Calculated properties

Q: What does HSEsol give for beta-NiMn (-1.6% strain applied along the [110] axis)?
A: The lowest zone-center optical phonon frequency (negative if imaginary) is 260.1 cm^-1.

Task: estimate the MACE-MPA-0 (machine-learned potential) result for CaZrIr2 [#123] (-4.5% biaxial strain parallel to (001), zero out-of-plane strain) (remark: without LO-TO splitting).
Answer: top zone-centre optical mode 283 cm^-1

Q: What does DFT-PBEsol give for BaAg2SnS2Te2 [#5]?
A: The cell volume per atom is 28.2 Å³/atom.

Task: estimate the DFT-PBEsol result for Ca2Sc2O5 [#123].
Answer: cell volume per atom 13.3 Å³/atom